Computed values

1. gallium mononitride, substitutional Sc on the Ga site adjacent to substitutional Fe on the Ga site, charge 0, spin 5/2, about C1 symmetry, nucleus: Ga with 4 N at 1.94 to 1.96 Å, 3.2 Å from the atom with the most spin: DFT-HSE06 ⁶⁹Ga nuclear quadrupole coupling eQV_zz/h -5.04 MHz, quadrupolar asymmetry parameter ηQ 0.87, Voronoi spin population of the atom 0.010 electrons, atomic s spin population ρs (PAW sphere) 0.002 electrons, local p-channel spin population (PAW-sphere projection) 0.006 electrons, atomic d spin population ρd (PAW sphere) 0.004 electrons
2. monoclinic gallium sesquioxide, substitutional Ca on the Ga site adjacent to substitutional Be on the Ga site, charge -1, spin 1/2, on the Ga site with 4 O at a mean 1.84 Å and the Ga site with 6 O at a mean 2.00 Å, about C1 symmetry, nucleus: Ga with 6 O at 1.92 to 2.06 Å, 2.06 Å from the atom with the most spin: PBEsol on HSE06 geometries ⁶⁹Ga nuclear quadrupole coupling eQV_zz/h 13.8 MHz, Voronoi spin population of the atom -0.004 electrons
3. 4H-carborundum, substitutional Ti on the Si site adjacent to substitutional Ga on the Si site, 4H polytype, charge 0, spin 1/2, on the hexagonal site of Si and the quasi-cubic site of Si, about Cs symmetry, nucleus: Ga with 4 C at 1.98 to 2.05 Å, part of the defect, 2.02 Å from the atom with the most spin: PBEsol on HSE06 geometries (remark: probably depends on the cell's size) ⁶⁹Ga nuclear quadrupole coupling eQV_zz/h 14.9 MHz, Voronoi spin population of the atom 0.022 electrons
4. InGaZnO4 [P2/m], N on O's site next to a vacancy of In, Ga and Zn ordered in rows, charge +1, spin 1/2, on the In site with 6 O at a mean 2.19 Å and the O site with 1 Ga and 3 In at a mean 2.15 Å, about C1 symmetry, nucleus: Ga with 5 O at 1.86 to 2.11 Å, 2.95 Å from the atom with the most spin: r²SCAN on HSE06 geometries ⁶⁹Ga nuclear quadrupole coupling eQV_zz/h 27.0 MHz, Voronoi spin population of the atom 0.003 electrons
5. rutile tin(IV) oxide [P4_2/mnm], substitutional Zn on the Sn site adjacent to substitutional Ga on the Sn site, charge -2, spin 1/2, about Cs symmetry, nucleus: Ga with 6 O at 1.93 to 2.09 Å, part of the defect, 2.09 Å from the atom with the most spin: DD-PBE0 on HSE06 geometries ⁶⁹Ga nuclear quadrupole coupling eQV_zz/h -8.29 MHz, Voronoi spin population of the atom -0.007 electrons